We ran harmonic transition-state theory on r2SCAN+rVV10//rev-vdW-DF2 on the reaction Al(CH3)3I* → Al(CH3)3* + I* on Mo(110) (remark: the same calculation in rev-vdW-DF2 missed its lab check on barriers; an adsorbate has partly split; a pose with a barely broken bond is lower; further bonds break past the saddle) and found that its log10 of the rate constant of the forward reaction in s⁻¹ at 200 °C is 12.6, its log10 of the rate constant of the forward reaction in s⁻¹ at 300 °C is 12.7 and its log10 of the rate constant of the forward reaction in s⁻¹ at 400 °C is 12.7.
When the reaction SiCl2I* → SiCl2* + I* on Si/Ti-terminated C54-TiSi2(131) (axes a < b < c) is calculated with harmonic transition-state theory on r2SCAN+rVV10//rev-vdW-DF2 (remark: the same calculation in rev-vdW-DF2 missed its lab check on barriers), the log10 of the rate constant of the forward reaction in s⁻¹ at 200 °C is 6.4, the log10 of the rate constant of the forward reaction in s⁻¹ at 300 °C is 7.5, the log10 of the rate constant of the forward reaction in s⁻¹ at 400 °C is 8.2 and the base-10 logarithm of the per-site reverse rate constant in s⁻¹ at 300 °C and unit coverages is -2.5.
When the reaction cyclo[C(CH(CH3)2)CH2CH2CH(CH3)CHCH]* → cyclo[C(CH(CH3)2)CH2CH2C(CH3)CHCH]* + H* on Ru(0001) is calculated with harmonic transition-state theory on rev-vdW-DF2 (remark: this method missed its lab check on barriers), the log10 of the rate constant of the forward reaction in s⁻¹ at 200 °C is 7.8, the log10 of the rate constant of the forward reaction in s⁻¹ at 300 °C is 8.9, the log10 of the rate constant of the forward reaction in s⁻¹ at 400 °C is 9.6 and the base-10 logarithm of the per-site reverse rate constant in s⁻¹ at 300 °C and unit coverages is 6.3.
We ran harmonic transition-state theory on optB88-vdW//rev-vdW-DF2 on the reaction CH2CC(O)CCHCHC* + O* → CHCC(O)CCHCHC* + OH* on Ir(111) (remark: the same calculation in rev-vdW-DF2 missed its lab check on barriers; close to its periodic image, so may depend on the cell's size; a much lower path may exist) and found that its lg(k_f/s⁻¹) at 200 °C, site-normalised, unit coverages is 0.3, its lg(k_f/s⁻¹) at 300 °C, site-normalised, unit coverages is 2.5, its lg(k_f/s⁻¹) at 400 °C, site-normalised, unit coverages is 4.1 and its base-10 logarithm of the per-site reverse rate constant in s⁻¹ at 300 °C and unit coverages is 3.6.
When CH₂CCCHCHCHCO* dissociation into CH₂CCCHCHCH* and CO* on Rh(211) is calculated with harmonic transition-state theory on r2SCAN+rVV10//rev-vdW-DF2 (remark: the same calculation in rev-vdW-DF2 missed its lab check on barriers; the slab's lower magnetic state isn't used), the log10 of the rate constant of the forward reaction in s⁻¹ at 200 °C is 8.3, the log10 of the rate constant of the forward reaction in s⁻¹ at 300 °C is 9.2, the log10 of the rate constant of the forward reaction in s⁻¹ at 400 °C is 9.9 and the base-10 logarithm of the per-site reverse rate constant in s⁻¹ at 300 °C and unit coverages is 0.4.
We ran harmonic transition-state theory on rev-vdW-DF2 on the elementary step *MoCl → *Mo + *Cl on the Si-terminated tetragonal MoSi₂(112) surface (remark: this method missed its lab check on barriers) and found that its log10 of the rate constant of the forward reaction in s⁻¹ at 200 °C is 1.0, its log10 of the rate constant of the forward reaction in s⁻¹ at 300 °C is 2.9, its log10 of the rate constant of the forward reaction in s⁻¹ at 400 °C is 4.3 and its base-10 logarithm of the per-site reverse rate constant in s⁻¹ at 300 °C and unit coverages is 8.7.
When CHNH₂* → CNH₂* + H* on the Mo/N-terminated β-Mo₂N(001) surface is calculated with harmonic transition-state theory on rev-vdW-DF2 (remark: this method missed its lab check on barriers), the log10 of the rate constant of the forward reaction in s⁻¹ at 200 °C is 11.9, the log10 of the rate constant of the forward reaction in s⁻¹ at 300 °C is 12.1, the log10 of the rate constant of the forward reaction in s⁻¹ at 400 °C is 12.3 and the base-10 logarithm of the per-site reverse rate constant in s⁻¹ at 300 °C and unit coverages is 5.7.